Computed values

cadmium indium bromide CdIn₂Br₄ in Pbam, No. 55, (201) surface plane / r²SCAN (remark: perhaps lowered by a distortion) / surface energy 0.19 J/m²
TiCoBi in F-43m, (110) surface / r²SCAN (remark: on (110), next to Co and Ti) / energy of NH3's fragments side by side in r2SCAN -1.72 eV
Rh2HfGa in I4/mmm, (100) surface / r²SCAN / surface energy 2.15 J/m²
intermetallic MnCo in Pm3̄m, No. 221 / r2SCAN+rVV10 / density 8.33 g/cm³ / energy above competing phases 63 meV/atom / cohesive energy 4.36 eV/atom / states at Fermi level 0.73 per eV per atom
tantalum molybdenum carbide Ta₄MoC₄ in I4/m, No. 87, (001) surface plane / RPBE / adsorption energy of O by RPBE -0.87 eV / adsorption energy of C by RPBE 0.71 eV / adsorption energy of C less that of O by RPBE 1.59 eV
Ta4MoFe in P4/mmm, (110) surface / r²SCAN / adsorption energy of H2O by r2SCAN -0.89 eV / adsorption energy of NH3 by r2SCAN -1.28 eV / adsorption energy of H2O less that of NH3 by r2SCAN 0.393 eV
CCr₆N₂ in P3̄1m, No. 162 / r²SCAN / share of the equilibrium shape on {0001} 4 %
manganese germanide Mn₁₃Ge₂ in P3̄m1, No. 164 / r²SCAN / largest atomic moment 3.77 μB / magnetisation 0.00 T / size of the spin polarisation at Fermi level 0.00 %
CdGe₂O₅ in P1̄, No. 2 / G0W0 from r2SCAN, before the exciton / computed band gap by G0W0, before the exciton 4.18 eV
BeSiP2 in I-42d / r2SCAN+rVV10 / net moment 0.00 μB per atom
PrSF in P4/nmm / HSE06 (remark: 4f levels left out) / computed least direct gap 2.16 eV [measured: optical gap 2.6 eV (tetragonal, PbFCl type, diffuse reflectance)]
Hf2Zr3In3 in Immm / r²SCAN / energy of formation -0.33 eV per atom
Ag2CdO4 in I41/amd / HSE06 / computed least direct gap 2.27 eV
NaBa4Al2B8O18Cl3 in P42nm / DD-r2SCANH with spin-orbit coupling / computed band gap 7.92 eV
tantalum gallium nitride Ta₂GaN in P6₃/mmc, No. 194, dilute limit of Cu doping / r²SCAN / heat of solution of Cu 0.25 eV / heat of solution of Cu at saturation 0.52 eV / change of volume by one atom of Cu -1.2 Å³ / excess of the heat at saturation over that from the element 0.28 eV
silver copper indium telluride AgCu₃In₄Te₈ in P1, No. 1, Seᵢ defect / r2SCAN+rVV10, against HSE06's band edges / defect's donor level, below the conduction-band bottom 0.92 eV / defect's deepest level, from the nearer band edge 0.08 eV
Mg2SnGeN4 in Pmn21 / HSE06 / computed band gap 2.73 eV
(101) intermetallic WPt surface in P4/mmm, No. 123 / RPBE / adsorption energy of whole N2 in RPBE -0.52 eV
hafnium nitride Hf₁₁N₁₂ in P1̄, No. 2 / r²SCAN / elongation of the equilibrium shape 1.03 / flatness of the equilibrium shape 1.11 / share of the equilibrium shape on its main form of face 36 % / mean surface energy of the equilibrium shape 1.615 J/m² / formation energy of a 5 nm particle -1.735 eV per atom / sphericity of the equilibrium shape 0.82
Cu6Ge in R-3m, (10-14) surface / r²SCAN / surface energy 1.42 J/m²
(112̄0) BiSbTe₃ surface in R3m, No. 160 / r²SCAN / adsorption energy of CO by r2SCAN -0.13 eV
(0001) C40 niobium disilicide surface / r²SCAN / surface energy 2.39 J/m²
(112̄3) GeSb₃Se₆ surface in R3, No. 146 / r²SCAN / surface energy 0.11 J/m²
yttrium gallium silicide Y₂GaSi in P2₁/m, No. 11 / r2SCAN+rVV10 / elongation of the equilibrium shape 1.11 / flatness of the equilibrium shape 1.12 / mean surface energy of the equilibrium shape 1.31 J/m² / formation energy of a 5 nm particle -0.624 eV per atom / sphericity of the equilibrium shape 0.88